First-principles data

| crystal | space group | system | method | remark | result |
|---|---|---|---|---|---|
| Ca5Si2N6 | C2/m | Al on Si's site, site 4i at 0.33 0 0.43 | r2SCAN with HSE06 band edges | further charges may be stable | spectral width of the emission at room temperature (e⁻ capture, initial q = 0) 0.47 eV |
| Sb2Se2S | R-3m | migration of the Sb vacancy, ion charge: 3, path: the easiest that leads in all three directions | r2SCAN+rVV10 on a learned potential's paths | - | 3D migration barrier 1.36 eV |
| LiCa2InGe2 | Pnma | (100) surface, top layer Li (out of LiCa), then Ca (out of LiCa) and CaIn, from the bulk band edges | r²SCAN | - | valence band maximum below the vacuum level 2.36 eV |
| ordered Zr0.25Ti0.75N | Pm-3m | (100) surface, top layer Ti2N2, then ZrTiN2 and, on the other side, top layer ZrTiN2, then Ti2N2 | r²SCAN | - | mean surface energy γ 1.45 J m-2; mean tensile surface stress averaged over in-plane directions 3.4 N/m |
| Er2Ge2O7 (erbium pyrogermanate) | P41212 | N incorporated on the O sublattice, at (0.06, 0.66, 0.18) on the 8b Wyckoff position | HSE06 | 4f levels left out | trap level Et − Ev (3+/2+) 0.75 eV; trap depth Ec − Et (3+/2+) 5.02 eV; trap level Et − Ev (0/-) 2.49 eV; trap depth Ec − Et (0/-) 3.28 eV |
| BaBe2Si2O7 | Pmn21 | Al on Si's site | r2SCAN with HSE06 band edges | - | trap level Et − Ev (+/0) 0.45 eV; trap depth Ec − Et (+/0) 7.19 eV; trap level Et − Ev (0/-) 1.56 eV; trap depth Ec − Et (0/-) 6.08 eV |
| Cu2SiS3 | Cmc21 | interstitial Si | r2SCAN with HSE06 band edges | - | zero-phonon line (ZPL) for hole capture at q = -1 1.33 eV; relaxation energy E_rel (hole capture, initial charge -1) 0.26 eV; ⟨ħω⟩ (h⁺ capture, initial q = -1) 29 meV; Huang–Rhys factor (lower bound) for hole capture in the -1 charge state 8.8; classical barrier height Eb for nonradiative h⁺ capture at q = -1 1.14 eV; photoluminescence peak energy for radiative recombination of a valence-band hole with the defect in charge state -1 1.08 eV |
| CaRhIn | Pnma | (101) surface, ending in CaRh over Ca | r²SCAN | - | WF 2.98 eV |
| CaLa3Au2 | Pmc21 | (010) surface, ending in Ca over Au | r²SCAN | - | displacement of surface calcium atoms away from the middle of the slab -0.06 angstrom |
| LaMg3Bi3 | R-3 | Ni incorporated on the Mg sublattice | r2SCAN+rVV10 with HSE06 band edges | - | spectral width of the emission at room temperature (e⁻ capture, initial q = 0) 0.23 eV |
| LaNiSi | I41md | (112) surface, top layer Ni, then La and, on the other side, top layer Si, then La | r²SCAN | - | mean surface energy γ 1.11 J m-2; mean tensile surface stress averaged over in-plane directions 0.8 N/m |
| Pt2ZnAl | P4/mmm | (001) surface, top layer a half-occupied layer of Zn, then Pt | r²SCAN | - | WF 4.14 eV |
| LuRh3B | Pm-3m | (100) surface, ending in Rh2B over LuRh | r²SCAN | - | WF 5.32 eV |
| Ag0.625Cu0.375InSe2 | I-42d | random alloy | r2SCAN+rVV10 | - | E_f -0.51 eV/atom |
| Mg5CdO6 | C2/m | F on O's site, site 8j at 0.24 0.18 0.24 | r2SCAN with HSE06 band edges | further charges may be stable | no. of unpaired e⁻ (charge +1) 0.00; no. of unpaired e⁻ (charge 0) 1 |
| D019 Ti3Ga | P63/mmc | (10-11) surface, top layer TiGa, then 2 Ti | r²SCAN | - | displacement of surface titanium atoms away from the middle of the slab -0.11 angstrom; displacement of surface gallium atoms away from the middle of the slab -0.11 angstrom |